Computed values

YSc3InN5 [Cm] (-1.5% biaxial strain in the (010) plane) was studied in PBE, where its effective mass of electrons equals 0.39 m_e. Within LDA, B1 germanium carbide (+1.5% isotropic strain within the (001) plane) is found to have a cell volume per atom of 10.4 Å³ per atom.